First-principles data

## O_3≡Si• defect near the SiO2/Si(001) interface (model 2), 2.6 Å into the amorphous SiO2 from interface 1, total charge 0, reaction: Si-H → bare Si + H on a nearby anion
DFT (r2SCAN) results
remark: one path at one site in one model; the products have a lower arrangement; only H's modes are counted; the same calculation in HSE06 missed its lab check
ZPE correction to the forward barrier (H): -0.093 eV
zero-point energy contribution to the forward reaction barrier for deuterium: -0.066 eV
ZPE(transition state) − ZPE(final state) for hydrogen: -0.163 eV
zero-point correction to the reverse barrier with deuterium: -0.115 eV
zero-point energy contribution to ΔE of reaction, with hydrogen: 0.069 eV
zero-point energy correction to the reaction energy, with deuterium: 0.049 eV

## oxygen vacancy near the a-Al2O3/a-InGa3Zn2O8 interface, 2.6 Å into the amorphous InGa3Zn2O8 from interface 1, total charge +2, reaction: H in the O vacancy + H on a nearby anion → the vacancy + H2
DFT (r2SCAN) results
remark: one path at one site in one model; may include a change elsewhere in the stack; only H's modes are counted; not checked against measurements
ZPE correction to the forward barrier (H): -0.137 eV
zero-point energy contribution to the forward reaction barrier for deuterium: -0.097 eV
ZPE(transition state) − ZPE(final state) for hydrogen: -0.046 eV
zero-point correction to the reverse barrier with deuterium: -0.032 eV
zero-point energy contribution to ΔE of reaction, with hydrogen: -0.091 eV
zero-point energy correction to the reaction energy, with deuterium: -0.064 eV

## gallium dangling bond back-bonded to three nitrogen atoms near the interface of Al2O3 with the (0001) surface of Al0.25Ga0.75N, 0.9 Å into the Al0.25Ga0.75N from interface 1, the Ga face, (0001), of Al0.25Ga0.75N against Al2O3, total charge 0, reaction: Ga• + HCl → Ga-Cl + H
DFT (r2SCAN) results
remark: one path at one site in one model; the released atom ends up bonded, not free; only H's modes are counted; not checked against measurements
ZPE correction to the forward barrier (H): -0.055 eV
zero-point energy contribution to the forward reaction barrier for deuterium: -0.039 eV
ZPE(transition state) − ZPE(final state) for hydrogen: 0.087 eV
zero-point correction to the reverse barrier with deuterium: 0.061 eV
zero-point energy contribution to ΔE of reaction, with hydrogen: -0.142 eV
zero-point energy correction to the reaction energy, with deuterium: -0.100 eV

## oxygen vacancy near the a-ZrO2/a-Al2O3 interface, 0.1 Å into the amorphous Al2O3 from interface 1, total charge +1, reaction: H in the O vacancy → the vacancy + H on a nearby anion
DFT (r2SCAN) results
remark: one path at one site in one model; only H's modes are counted; not checked against measurements
ZPE correction to the forward barrier (H): -0.048 eV
zero-point energy contribution to the forward reaction barrier for deuterium: -0.034 eV
ZPE(transition state) − ZPE(final state) for hydrogen: -0.136 eV
zero-point correction to the reverse barrier with deuterium: -0.096 eV
zero-point energy contribution to ΔE of reaction, with hydrogen: 0.088 eV
zero-point energy correction to the reaction energy, with deuterium: 0.062 eV

## O vacancy near the interface of a-Al2O3 on In2O3(001) in the bixbyite (Ia-3) structure, 7.3 Å into the bixbyite In2O3 from interface 1, total charge +2, reaction: H in the O vacancy + H on a nearby anion → the vacancy + H2
DFT (r2SCAN) results
remark: one path at one site in one model; may include a change elsewhere in the stack; an end point may not be fully relaxed; only H's modes are counted; not checked against measurements
ZPE correction to the forward barrier (H): -0.098 eV
zero-point energy contribution to the forward reaction barrier for deuterium: -0.069 eV
ZPE(transition state) − ZPE(final state) for hydrogen: -0.062 eV
zero-point correction to the reverse barrier with deuterium: -0.044 eV
zero-point energy contribution to ΔE of reaction, with hydrogen: -0.035 eV
zero-point energy correction to the reaction energy, with deuterium: -0.025 eV

## unsaturated bond on a Si atom bonded to three other Si atoms, close to the interface of Al2O3 on Si(001), 0.9 Å into the Si from interface 1, the upper (001) face of Si against Al2O3, total charge 0, reaction: Si-H + HF → Si-F + H2
DFT (r2SCAN) results
remark: one path at one site in one model; the bonds that change differ from those named; only H's modes are counted; not checked against measurements
ZPE correction to the forward barrier (H): -0.074 eV
zero-point energy contribution to the forward reaction barrier for deuterium: -0.053 eV
ZPE(transition state) − ZPE(final state) for hydrogen: -0.029 eV
zero-point correction to the reverse barrier with deuterium: -0.020 eV
zero-point energy contribution to ΔE of reaction, with hydrogen: -0.045 eV
zero-point energy correction to the reaction energy, with deuterium: -0.032 eV

## an N dangling bond (backed by two Si) near the interface of Si3N4 on the polar faces of GaN, 3.3 Å into the amorphous Si3N4 from interface 1, the Ga face, (0001), of GaN against Si3N4, total charge +1, reaction: N-H + H on an anion → bare N + H2
DFT (r2SCAN) results
remark: one path at one site in one model; only H's modes are counted; not checked against measurements
ZPE correction to the forward barrier (H): -0.330 eV
zero-point energy contribution to the forward reaction barrier for deuterium: -0.234 eV
ZPE(transition state) − ZPE(final state) for hydrogen: -0.077 eV
zero-point correction to the reverse barrier with deuterium: -0.055 eV
zero-point energy contribution to ΔE of reaction, with hydrogen: -0.253 eV
zero-point energy correction to the reaction energy, with deuterium: -0.179 eV

## O vacancy in the near-interface region of SiO2 on strained Si0.75Ge0.25(001) (matched to Si), 5.7 Å into the amorphous SiO2 from interface 1, total charge 0, reaction: Si-Si + H2O → Si-OH + H-Si
DFT (r2SCAN) results
remark: one path at one site in one model; only H's modes are counted, with one too many at the saddle; not checked against measurements
ZPE correction to the forward barrier (H): -0.062 eV
zero-point energy contribution to the forward reaction barrier for deuterium: -0.044 eV
ZPE(transition state) − ZPE(final state) for hydrogen: -0.003 eV
zero-point correction to the reverse barrier with deuterium: -0.002 eV
zero-point energy contribution to ΔE of reaction, with hydrogen: -0.059 eV
zero-point energy correction to the reaction energy, with deuterium: -0.042 eV